Calculated properties

At the r²SCAN on HSE06 geometries level, palladium incorporated on the aluminum sublattice (PdAl) in aluminum nitride (charge 0, spin 3/2, about C3v symmetry, nucleus: Al with 4 N at 1.88 to 1.89 Å, 3.11 Å from the atom with the most spin, mean of 3 alike) shows a ²⁷Al CQ of 2.14 MHz and a Voronoi atomic spin population ρ of 0.006 electrons.
At the r²SCAN on HSE06 geometries level, Si on Al's site next to Zn on Al's site in alpha-Al2O3 (R-3c) (charge +1, spin 1/2, about C1 symmetry, nucleus: Al with 6 O at 1.85 to 1.97 Å, 1.86 Å from the atom with the most spin) shows a ²⁷Al CQ of 2.94 MHz and a Voronoi atomic spin population ρ of -0.003 electrons.